Simulation summary

InN6Sc3Y2 (Pm, #6), neutral Sc vacancy (site 1 of 3), 24-atom supercell / LAK (remark: doubtful: the moment doesn't fit the electron count, so bands are partly filled on this k-mesh) / net magnetic moment of the simulation cell (spin only) 2.821 Bohr magnetons / maximum site-projected spin moment 0.396 Bohr magnetons
NaScIn2Cl6 (R3), Cd substituting for In (site 2 of 2), 1 in 8 / HLE17 / net magnetic moment of the simulation cell (spin only) 1.006 Bohr magnetons / maximum site-projected spin moment 0.400 Bohr magnetons
β-tellurium trioxide, Ta on the Te site, doped with 25% tantalum / LDA / net magnetic moment of the simulation cell (spin only) 0.965 Bohr magnetons / maximum site-projected spin moment 0.086 Bohr magnetons
As2In3P (Pm, #6), Fe on the In site (site 3 of 6), doped with 16.7% iron / PBEsol (remark: doubtful: the moment doesn't fit the electron count, so bands are partly filled on this k-mesh) / net magnetic moment of the simulation cell (spin only) 3.576 Bohr magnetons / maximum site-projected spin moment 2.766 Bohr magnetons
Al2GaInS6 (R3, #146), Hg on the Al site (site 1 of 2), 1/6 substitution / r2SCAN / net magnetic moment of the simulation cell (spin only) 1 Bohr magnetons / maximum site-projected spin moment 0.092 Bohr magnetons
β-vanadium pentoxide, Pb on the vanadium site (4-fold site), 1/8 substitution / TASK / net magnetic moment of the simulation cell (spin only) 1 Bohr magnetons / maximum site-projected spin moment 0.681 Bohr magnetons
BaCu2O2 (I41/amd, #141), Br on the O site, 1/12 substitution / PBEsol (remark: doubtful: the moment doesn't fit the electron count, so bands are partly filled on this k-mesh) / net magnetic moment of the simulation cell (spin only) 0.723 Bohr magnetons / maximum site-projected spin moment 0.100 Bohr magnetons
Cd6STe5 (C222), neutral Cd vacancy (next to 4 Te), 24-atom cell / PBEsol (remark: doubtful: it relaxed to a cell whose proportions differ from the given one's by over 8%) / net magnetic moment of the simulation cell (spin only) 1.17 Bohr magnetons / maximum site-projected spin moment 0.116 Bohr magnetons
tetragonal zircon BiVO4 (I41/amd), Cr substituting for V, 1 in 6 / AM05 / net magnetic moment of the simulation cell (spin only) 1 Bohr magnetons / maximum site-projected spin moment 0.787 Bohr magnetons
HfSn3SSe7 (P3m1), Sb substituting for Se (site 4 of 7), 1 in 21 / rMS-RPBEl (remark: doubtful: the moment doesn't fit the electron count, so bands are partly filled on this k-mesh) / net magnetic moment of the simulation cell (spin only) 0.750 Bohr magnetons / maximum site-projected spin moment 0.122 Bohr magnetons
CrLa2O6Zn (R-3, #148), neutral La vacancy, 40-atom supercell / mBEEF / net magnetic moment of the simulation cell (spin only) 5 Bohr magnetons / maximum site-projected spin moment 1.918 Bohr magnetons
CsLa2O4Rb (P-6m2, #187), Sr on the La site, 1/8 substitution / TASK / net magnetic moment of the simulation cell (spin only) 1.03 Bohr magnetons / maximum site-projected spin moment 0.128 Bohr magnetons